When Sr2W2N5 in C2/m is calculated with PET-OMAD-S (machine-learned potential), the bulk modulus B0 is 115 GPa. We ran PET-MAD-S 1.6 (machine-learned potential) on PbCd4Se5 in I4/mmm and found that its bulk modulus B0 is 58 GPa. When Ir3NiCu2 in P4mm is calculated with PET-OMat-S (machine-learned potential), the bulk modulus B0 is 226 GPa. We ran DFT-r2SCAN on MnRu2Zn in Fm-3m (remark: not the ground state; doubtful) and found that its bulk modulus B0 is 195 GPa. We ran CHGNet 0.3.0+D3(BJ) (machine-learned potential) on MgSb2O6 (magnesium antimonate) in C2/m and found that its bulk modulus B0 is 107 GPa. When ZrNbZn6 in Amm2 is calculated with MACE-MPA-0 (machine-learned potential), the bulk modulus B0 is 143 GPa. When Mn3Cu2Mg3 in Immm is calculated with PET-OMat-S (machine-learned potential), the bulk modulus B0 is 62 GPa. When Sc5S6 in C2/m is calculated with PET-OMat-S (machine-learned potential), the bulk modulus B0 is 80 GPa. We ran DFT-r2SCAN on BaZnBiSb in I4/mmm and found that its bulk modulus B0 is 39 GPa. When Fe2CoNi in P4/mmm is calculated with MACE-MPA-0 (machine-learned potential), the bulk modulus B0 is 181 GPa. When Nb2MoNi in Fm-3m is calculated with SOGGA11, the bulk modulus B0 is 181 GPa. When FeAlGe in I4mm is calculated with DFT-PBEsol, the bulk modulus B0 is 153 GPa. When Hf2NbMo3 in R-3m is calculated with DFT-r2SCAN, the bulk modulus B0 is 191 GPa. We ran DFT-PBEsol on NbNi2Al in P4/mmm and found that its bulk modulus B0 is 194 GPa. We ran DFT-r2SCAN on EuCo4P3 in P4/mmm (keeping the EuCu4P3 lattice) and found that its bulk modulus B0 is 43 GPa. When Fe5CoPd6 in Immm is calculated with EAM (force field), the bulk modulus B0 is 179 GPa. When C3Cl3BrN2S3 in P2_1/m is calculated with rVV10, the bulk modulus B0 is 13 GPa. We ran rigid-ion Morse (force field) on Zn2NiO3 in P-3m1 and found that its bulk modulus B0 is 192 GPa. We ran SevenNet-l3i5 (machine-learned potential) on BiInF6 in P-3 (remark: doubtful: it relaxed to a cell whose proportions differ from the given one's by over 8%) and found that its bulk modulus B0 is 12 GPa. We ran MACE-MPA-0 (machine-learned potential) on IrCu2Al4 in Cmmm and found that its bulk modulus B0 is 150 GPa. We ran PET-MAD-S 1.6 (machine-learned potential) on HfAg3 in P4/nmm and found that its bulk modulus B0 is 90 GPa. When Co4Sn in R-3m is calculated with PET-OMat-S (machine-learned potential), the bulk modulus B0 is 136 GPa. When NaBeAs in P4/nmm is calculated with DFT-PBEsol, the bulk modulus B0 is 48 GPa. When Ba4Rh2Au2CN in I4/mmm is calculated with DFT-PBEsol, the bulk modulus B0 is 65 GPa. When CrCo in Pm-3m (keeping the CrAl lattice) is calculated with DFT-PBEsol, the bulk modulus B0 is 40 GPa. When MgZn3S3Te in R3m is calculated with PET-OMat-S (machine-learned potential), the bulk modulus B0 is 54 GPa. We ran MACE-MPA-0 (machine-learned potential) on CdZn2STe2 in C222 and found that its bulk modulus B0 is 53 GPa. When Co2PdSi2 in P3m1 is calculated with PET-OMat-S (machine-learned potential), the bulk modulus B0 is 157 GPa. We ran PET-OMat-S (machine-learned potential) on HfZr4Hg in P4/mmm (keeping the HfZr4Zn lattice) and found that its bulk modulus B0 is 109 GPa. When Ca2OPo in P4/nmm is calculated with DFT-r2SCAN, the bulk modulus B0 is 52 GPa. When BaSrCa2Sb2O in I4mm is calculated with SevenNet-l3i5 (machine-learned potential), the bulk modulus B0 is 42 GPa. We ran DFT-HSE06 on CaBr2 (calcium bromide) in Pnma and found that its bulk modulus B0 is 11 GPa.